{"formula": "YCoAl4", "sg": "Pmma", "xc": "DFT-r2SCAN", "free-carrier plasma frequency [eV]": 2.14, "square root of the mean-square Fermi velocity [×10⁵ m/s]": 3.05, "ρλ [×10⁻¹⁶ Ω m²]": 39.7, "plasma frequency along the direction where it is lowest [eV]": 2.08, "largest intraband plasma frequency [eV]": 2.18, "product of resistivity and electron mean free path along the most favourable axis [×10⁻¹⁶ Ω m²]": 36.5}
{"formula": "RbYNb6Cl18", "sg": "R3", "xc": "r²SCAN+rVV10", "E above hull [meV per atom]": 0.0, "cohesive energy [eV atom⁻¹]": 4.53, "D_calc [g/cm³]": 3.61}
{"formula": "Fr4CuSb2Cl12", "sg": "C2/m, No. 12", "xc": "r²SCAN+rVV10", "mean atoms-in-molecules (AIM) charge on Fr [e]": 0.89, "mean atoms-in-molecules (AIM) charge on Cu [e]": 0.90, "mean atoms-in-molecules (AIM) charge on Sb [e]": 1.71, "mean atoms-in-molecules (AIM) charge on Cl [e]": -0.66}
{"formula": "RbNaCdCl4 (rubidium sodium cadmium chloride)", "sg": "P2_1/m, No. 11", "xc": "r²SCAN+rVV10", "absolute value of eQV_zz/h at the sodium nucleus [MHz]": 1.84, "highest nuclear quadrupole resonance frequency of sodium [MHz]": 0.929, "electric field gradient Vzz at Cd [×10²¹ V/m²]": 5.56, "EFG asymmetry (Cd)": 0.67}